First-principles data

| Compound | Space group | Case | Method | Remark | Result | lab value |
|---|---|---|---|---|---|---|
| RhPdZnGa | P4mm, #99 | (110) surface, slab thickness = 6.4 Å | r²SCAN+rVV10 | - | surface energy σ 1.68 J m-2 | - |
| MgScRhIn3 | Pmma | La substituting for Sc, 1 in 4 | DFT-r2SCAN | - | electronic density of states near the Fermi level (within about 0.4 eV) 0.356 states/eV per atom | - |
| Cu2TeSe3 | Cc | - | DFT-PBEsol | doubtful: the gap is so narrow that the bands may be inverted | average electron effective mass 0.49 m₀ | - |
| ScCrAs2 | R-3m | - | DFT-PBEsol | - | electronic density of states near the Fermi level (within about 0.2 eV) 0.218 states/eV per atom; average electron speed at the Fermi level 5.930 10⁵ m/s; spin polarization near EF -1.94 %; largest on-site spin moment 2.583 Bohr magnetons | - |
| TaWO4 | Cm, #8 | 2D sheet, 1-layer | r²SCAN+D3(BJ) | - | electronic density of states near the Fermi level (within about 0.2 eV) 0.324 states/eV per atom | - |
| USi3 | Pm-3m | Zr substituting for U, 1 in 8 | TM | - | substitutional energy 0.54 eV | - |
| CsYCdBr6 | P312, #149 | neutral Li interstitial, relative to the pure elements, supercell of 27 atoms | DFT-HSE06 | doubtful: it includes the strain energy of another functional's geometry | formation energy E_f 0.02 eV | - |
| TaCo5Al4 | P4/mmm, #123 | (101) surface, slab thickness = 8.2 Å | mBEEF | - | electronic density of states near the Fermi level (within about 0.2 eV) 0.443 states/eV per atom; spin polarization near EF 22.15 %; largest on-site spin moment 1.731 Bohr magnetons | - |
| MnCO3 (manganous carbonate) | P2/c, #13 | - | vdW-DF-C09 | not the ground state | largest on-site spin moment 4.600 Bohr magnetons | MnCO3 (calcite, R-3c): ordered moment = 5 μB (for Mn) |
| Fe7Co5Ni2 | P4/mmm, #123 | - | HSEsol | - | electronic density of states near the Fermi level (within about 0.4 eV) 0.215 states/eV per atom; spin polarization near EF 1.63 %; largest on-site spin moment 3.473 Bohr magnetons | - |
| Ti2Pt | - | (100) film, about 8 Å thick, with Rh for the outermost Pt | HISS | - | calculated energy gap 0.00 eV | - |
| epsilon-tricobalt nitride | - | B substituting for N, 1 out of 6 | DFT-r2SCAN | - | electronic density of states near the Fermi level (within about 0.4 eV) 0.914 states/eV per atom; spin polarization near EF -65.95 %; net magnetic moment of the simulation cell (spin only) 24.66 Bohr magnetons; largest on-site spin moment 1.492 Bohr magnetons | - |
| anatase (titanium(IV) oxide) | - | (110) surface, slab thickness = 6.7 Å | DFT-PBEsol | - | surface energy σ 1.37 J m-2 | TiO2 (anatase, I41/amd): mean surface energy = 0.7 J/m² |
| ScPd5Si | P4/mmm, #123 | Pb substituting for Si, 1 out of 4 | DFT-HSE06 | - | substitutional energy 2.58 eV | - |
| Zr2Ta2Rh | I4/mmm, #139 | (101) surface, slab thickness = 9.7 Å | DFT-r2SCAN | - | surface energy σ 2.31 J m-2 | - |
| wolframite-type indium orthovanadate | P2/c, #13 | - | DFT-PBEsol | - | average electron effective mass 2.44 m₀ | - |